DFT results

With HSE06@PBE, we obtain for a 2D sheet of SnBiSbS<sub>4</sub> (remark: doubtful) an E<sub>vac</sub> − E<sub>VBM</sub> of 6.07 eV.

With DFT (LDA), we obtain for a 2D sheet of germanium monosulfide (uniaxially strained in-plane by -1.2%, normal to a shortest lattice vector) an E<sub>vac</sub> − E<sub>VBM</sub> of 4.73 eV.

Calculations on a 2D sheet of Bi<sub>2</sub>Te<sub>2</sub>Se (strained +0.8% along both in-plane axes) with DFT (LDA) (remark: doubtful: the k-points may have missed a band edge, or a crossing of bands) yield an E<sub>vac</sub> − E<sub>VBM</sub> of 5.62 eV.

With DFT (r2SCAN), we obtain for a 2D sheet of Bi<sub>2</sub>Sb<sub>2</sub>SeS<sub>2</sub>Te<sub>3</sub> an E<sub>vac</sub> − E<sub>VBM</sub> of 5.55 eV.

With DFT (PBE), we obtain for a sheet of AlTaSe2Te2 (+3% uniaxial strain along a shortest lattice vector, other dimensions held) (remark: doubtful) an E<sub>vac</sub> − E<sub>VBM</sub> of 4.86 eV.

Calculations on a 2D sheet of PTeAsSe<sub>2</sub> (in-plane uniaxial ε = +6%, ⊥ shortest lattice translation, other dimensions kept constant) with LAK (remark: doubtful: the k-points may have missed a band edge, or a crossing of bands) yield an E<sub>vac</sub> − E<sub>VBM</sub> of 4.67 eV.

Calculations on a 2D sheet of Sn<sub>3</sub>V<sub>2</sub>O<sub>8</sub> with DFT (PBEsol) yield an E<sub>vac</sub> − E<sub>VBM</sub> of 5.70 eV.

With DFT (PBE), we obtain for a 2D sheet of TaRhSe<sub>4</sub> an E<sub>vac</sub> − E<sub>VBM</sub> of 5.13 eV.

Calculations on a 2D sheet of Sc<sub>2</sub>Sb<sub>2</sub>SeS<sub>3</sub>Te<sub>2</sub> with DFT (PBEsol) (remark: doubtful) yield an E<sub>vac</sub> − E<sub>VBM</sub> of 6.10 eV.

Calculations on a sheet of InSbSe2Te (on the lattice of BiSbSe2Te) with PW91 (remark: doubtful) yield an E<sub>vac</sub> − E<sub>VBM</sub> of 5.72 eV.

With DFT (PBEsol), we obtain for a 2D sheet of Sn<sub>2</sub>GeMgO<sub>4</sub> (+1.6% uniaxial strain along the shortest lattice vector, other dimensions fixed) (remark: doubtful) an E<sub>vac</sub> − E<sub>VBM</sub> of 4.64 eV.

With DFT (LDA), we obtain for a 2D sheet of lead chloride an E<sub>vac</sub> − E<sub>VBM</sub> of 7.32 eV.

Calculations on a sheet of VSeTe with DFT (PBE) yield an E<sub>vac</sub> − E<sub>VBM</sub> of 5.23 eV.

Calculations on a sheet of Sb4S3SeTe2 (-2.4% uniaxial strain in its plane, at right angles to a shortest lattice vector) with DFT (LDA) (remark: doubtful) yield an E<sub>vac</sub> − E<sub>VBM</sub> of 5.39 eV.

With DFT (PBE), we obtain for a 2D sheet of chromium(III) chloride (keeping the CrBr<sub>3</sub> lattice) an E<sub>vac</sub> − E<sub>VBM</sub> of 6.87 eV.

With HSE03, we obtain for a 2D sheet of ordered W<sub>0.5</sub>Mo<sub>0.5</sub>Se<sub>2</sub> (strained +4% along both in-plane axes) an E<sub>vac</sub> − E<sub>VBM</sub> of 5.62 eV.

Calculations on a 2D sheet of platinum disulfide (strained +2.4% along both in-plane axes) with HSE06@PBE yield an E<sub>vac</sub> − E<sub>VBM</sub> of 6.92 eV.

With DFT (PBEsol), we obtain for a sheet of Mo3WS8 (+1.6% biaxial strain in its plane) an E<sub>vac</sub> − E<sub>VBM</sub> of 5.68 eV.

With DFT (PBE), we obtain for a 2D sheet of ordered W<sub>0.5</sub>Mo<sub>0.5</sub>S<sub>2</sub> (strained -0.75% along both in-plane axes) an E<sub>vac</sub> − E<sub>VBM</sub> of 5.78 eV.

With DFT (r2SCAN), we obtain for a 2D sheet of antimony selenide an E<sub>vac</sub> − E<sub>VBM</sub> of 5.38 eV.

Calculations on a 2D sheet of Bi<sub>2</sub>P<sub>2</sub>SeS<sub>3</sub>Te<sub>2</sub> with DFT (PBE) (remark: doubtful) yield an E<sub>vac</sub> − E<sub>VBM</sub> of 5.44 eV.

With DFT (PBE), we obtain for a 2D sheet of HfSSe an E<sub>vac</sub> − E<sub>VBM</sub> of 5.80 eV.

Calculations on a 2D sheet of ordered MoS<sub>0.5</sub>Se<sub>1.5</sub> (strained +0.75% along both in-plane axes) with DFT (r2SCAN) (remark: doubtful) yield an E<sub>vac</sub> − E<sub>VBM</sub> of 5.87 eV.

With DFT (PBEsol), we obtain for a 2D sheet of AlIn<sub>4</sub>GaSe<sub>6</sub> (remark: doubtful) an E<sub>vac</sub> − E<sub>VBM</sub> of 5.86 eV.